| formula | space group | system | method | remark | result |
|---|---|---|---|---|---|
| monoclinic CdB₂O₄ | P2₁/c, No. 14 | - | DD-r2SCANH with spin-orbit coupling | - | calculated band gap 6.91 eV |
| Mn9Co8B2 | Cmmm | - | GGA-PBE | - | volumetric mass density 7.89 g/cm³; decomposition energy (negative if stable) 45 meV/atom; E_coh 4.71 eV atom⁻¹; total DOS at the Fermi energy 0.81 per eV per atom |
| tetragonal Mn₂Cu₄GaAl | P4/mmm, No. 123 | - | r²SCAN | - | volumetric mass density 7.40 g/cm³; decomposition energy (negative if stable) 22 meV/atom; E_coh 3.74 eV atom⁻¹; total DOS at the Fermi energy 0.31 per eV per atom |
| Mn2RuBe | F-43m | - | r²SCAN | - | volumetric mass density 7.51 g/cm³; E_coh 4.29 eV atom⁻¹; total DOS at the Fermi energy 0.47 per eV per atom |
| tetragonal HoSeF | P4/nmm, No. 129 | compare: structure | GGA-PBEsol | 4f levels left out | PBEsol equilibrium volume 16.82 Å3/atom; energy of formation ΔEf (GGA-PBEsol) -2.912 eV atom⁻¹ |
| trigonal CaAgI₃ | P3̄m1, No. 164 | - | r²SCAN | - | average volume per atom 39.2 Å3/atom |
| tetragonal TaWB₂O₈ | I4̄m2, No. 119 | - | HSE | - | calculated direct band gap 2.63 eV |
| tetragonal Y₂ZnGe | I4̄m2, No. 119 | - | BEEF-vdW | - | volumetric mass density 5.55 g/cm³; total DOS at the Fermi energy 0.83 per eV per atom |
| cubic Yb₂Pt | Pa3̄, No. 205 | - | GGA-PBE | - | net magnetization 0.00 μ_B/atom |
| rhombohedral Cs₄BiSbCl₁₂ | R3̄m, No. 166 | - | r2SCAN+rVV10 | - | enthalpy of formation -1.72 eV atom⁻¹ |
| CuCoGa4S8 | C2 | - | r²SCAN | - | largest atomic magnetic moment 2.08 μB; volume magnetization μ0M 0.08 T; magnitude of the spin polarisation P at the Fermi energy 82 %; FM stabilisation energy against the most favourable competing order 22 meV per magnetic atom |
| orthorhombic MoMn₄B₅ | Cmcm, No. 63 | - | r²SCAN | - | volumetric mass density 6.88 g/cm³; decomposition energy (negative if stable) 36 meV/atom; E_coh 5.39 eV atom⁻¹; total DOS at the Fermi energy 0.30 per eV per atom |
| rhombohedral CoAuO₂ | R3̄m, No. 166 | NSP calculation | r2SCAN+U | - | bulk modulus K 213 GPa |
| orthorhombic PbO₂ | Pnma, No. 62 | - | r²SCAN | - | net magnetization 0.00 μ_B/atom |
| rhombohedral Li₃NiFe₃O₈ | R3̄m, No. 166 | - | r2SCAN+U | - | largest atomic magnetic moment 3.99 μB; volume magnetization μ0M 0.00 T; FM stabilisation energy against the most favourable competing order -3 meV per magnetic atom |
| BaTe2O7 | P2/c | - | r²SCAN | - | volumetric mass density 5.80 g/cm³; decomposition energy (negative if stable) -10 meV/atom; E_coh 4.20 eV atom⁻¹ |